At the PBE0-D3(BJ) on r²SCAN+rVV10 geometries level, the reaction Si-CH3 + HBr → Si-Br + CH4 of one molecule with one Si-CH3 bond in hydrogenated amorphous silicon carbide (SiC:H) with 42% H (modelled as Si40C44H60) (at one 1.89 Å bond picked as typical, with the attacked Si bonded to 4 C, and the leaving C to 3 H and 1 Si at angles of 111°, 111° and 112° to the bond) (remark: barely checked against measurements; the glass is a bond-switching model; probably about 0.2 eV too low, to judge by coupled cluster on molecules) shows an E_TS (vs. free gas + empty glass) of 1.40 eV and an energy barrier relative to the most stable pre-reaction complex at the bond of 0.74 eV.
According to r²SCAN+rVV10, the reaction Si-O + H2S → Si-SH + H-O of one molecule with one Si-O bond in amorphous SiO2 with one OH group per six Si atoms (Si36O75H6 model) (at one 1.61 Å bond picked for a low transition state, with the attacked Si bonded to 4 O, and the leaving O to 2 Si at an angle of 140° to the bond) (remark: barely checked against measurements; the glass is a bond-switching model; probably about 0.2 eV too low, to judge by coupled cluster on molecules; the highest of 2 saddles) has an E_TS (vs. free gas + empty glass) of 1.08 eV and an energy barrier relative to the most stable pre-reaction complex at the bond of 1.58 eV.
According to PBE0-D3(BJ) on r²SCAN+rVV10 geometries, the reaction Si-O + NH3 → Si-NH2 + H-O of one molecule with one Si-O bond in densified amorphous SiO2 (at one 1.61 Å bond picked as typical, with the attacked Si bonded to 4 O, and the leaving O to 2 Si at an angle of 148° to the bond) (remark: barely checked against measurements; the glass is a bond-switching model; probably about 0.2 eV too low, to judge by coupled cluster on molecules; a higher saddle may lie on the way) has an E_TS (vs. free gas + empty glass) of 2.42 eV and an energy barrier relative to the most stable pre-reaction complex at the bond of 2.53 eV.
At the rev-vdW-DF2//r²SCAN+rVV10 level, the reaction O-H* + InEt3 → O-InEt2* + C2H6 (first ligand exchange) on hydroxylated wurtzite ZnO(0001) with 5.6 bridging OH/nm² (1.08 nm² cell) (remark: r2SCAN+rVV10 missed its lab check on barriers; the polar slab has an unscreened field) shows a ΔE‡ measured from the infinitely separated reactants of -0.96 eV and a reverse activation energy, taken as the largest rise from a minimum to a saddle point of 1.26 eV.
According to PBE0-D3(BJ) on r²SCAN+rVV10 geometries, the reaction Si-O + H2 → Si-H + H-O of one molecule with one Si-O bond in a-ZrSiO4 (at one 1.65 Å bond picked as typical, with the attacked Si bonded to 4 O, and the leaving O to 1 Si and 2 Zr at angles of 98° and 139° to the bond) (remark: barely checked against measurements; a learned potential made the glass; probably about 0.2 eV too low, to judge by coupled cluster on molecules; the search is unsure in glasses with a metal; the attacked bond doesn't fully break) has an E_TS (vs. free gas + empty glass) of 2.48 eV.